Within DFT-r2SCAN, AgInSTe (R3m) is found to have a bulk modulus B of 48 GPa.
Pb₅SnS₅Se (No. 156) was studied in MACE-MPA-0 (machine-learned potential), where its ΔEf equals -0.5 eV/atom.
YSn₂ (No. 63) (biaxially strained by +1.2% in the (001) plane) was studied in MVS, where its theoretical bandgap equals 0.0 eV.
CdZn₅SSe₅ (No. 156) (uniaxial [11-20] strain of -1.6%) was studied in DFT-r2SCAN, where its hole conductivity effective mass (directional harmonic mean) equals 0.366 m_e, its energy relative to the unstrained structure equals 1.462 meV/atom and its uniaxial stress (tension positive) equals -1.188 GPa.